Calculated properties

PBEsol+U predicts that Na2NiTiO4 in P2/m (-0.75% biaxial strain parallel to (100)) has a net moment of 0.2 μB per atom. PBE+U gives GdCo3Ge2 in P-62m a net moment of 1.2 μB per atom. DFT (PBEsol) predicts that a 2D form of cerium tritelluride (remark: doubtful) has a net moment of 0.2 μB per atom. DFT (PBEsol) predicts that MnCoNi2 in Pmmm ([100] axis strained uniaxially by -0.8%) has a net moment of 0.0 μB per atom. rev-vdW-DF2 gives MnAsTe3 in C2/m a net moment of 0.0 μB per atom. DFT (PBEsol) predicts that ScBi2FeO6 in R3 (+1% biaxial strain parallel to (0001)) has a net moment of 0.5 μB per atom. DFT (r2SCAN) gives NiAs-type chromium(II) telluride a net moment of 1.9 μB per atom. Experimentally, it has a saturation moment per atom of 1.25 μB. WC predicts that gaspéite (nickel(II) carbonate) (AFM, alternating (0001) planes) has a net moment of 0.0 μB per atom. DFT (PBE) predicts that Cr2Ni6As3 in Pmmn has a net moment of 0.0 μB per atom. DFT (PBE) gives FeAl in Pm-3m (-2% uniaxial strain along [001]) a net moment of 0.4 μB per atom. DFT (PBE) gives Fe3SSe2 in Cmcm (on the lattice of Cu3SSe2) a net moment of 1.4 μB per atom. DFT (PBE) predicts that Na8MnAs4 in Fd-3m has a net moment of 0.0 μB per atom. PBE+U gives CdMnSeTe in R3m ([0001] axis strained uniaxially by +1%) (remark: not the ground state) a net moment of 1.2 μB per atom. DFT (PBEsol) predicts that Mn2PI in R-3m (remark: not the ground state) has a net moment of 1.3 μB per atom. WC gives GdPt3 in Pm-3m (at the lattice parameters of GdIr3) a net moment of 1.8 μB per atom. DFT (r2SCAN) gives manganese(II) telluride in Fm-3m (+1.5% biaxial strain parallel to (111)) (remark: not the ground state) a net moment of 2.4 μB per atom. DFT (PBEsol) predicts that VNbO4 in Cmmm (+3% (010) biaxial strain, out-of-plane dimension fixed) has a net moment of 0.3 μB per atom. WC predicts that Pt3Fe in C2/m (remark: not the ground state) has a net moment of 0.9 μB per atom. As measured, Pt3Fe (disordered fcc, Fm-3m) has a saturation moment per atom of 1 μB (disordered by cold working, low temperature). DFT (LDA) gives VReS4 in P-3m1 (+1% biaxial strain in the (0001) plane) a net moment of 0.0 μB per atom. DFT (LDA) gives a 2D form of CrNbS4 a net moment of 0.1 μB per atom. DFT (PBE) gives Fe4Co3Ni in Cmmm ([010] axis strained uniaxially by -1.5%) a net moment of 2.1 μB per atom. DFT (PBE) predicts that Mn6ZnGe in P4/mmm (remark: not the ground state) has a net moment of 1.3 μB per atom. DFT (PBE) gives manganese(IV) oxide in P4_2nm (at a pressure of 8 GPa) a net moment of 0.0 μB per atom. DFT (PBE) gives FeCoB in Ima2 a net moment of 1.0 μB per atom.